Q: What does PBEsol give for a Cr monomer on Pd(111)?
A: The distance to the nearest Pd atom (at the easiest hop's saddle) is 2.36 Å, the height above the clean surface's outermost atom (at the easiest hop's saddle) is 1.77 Å, the Bader charge (at the easiest hop's saddle) is 0.76 e and the magnitude of its Hirshfeld spin moment (at the easiest hop's saddle) is 3.80 μB.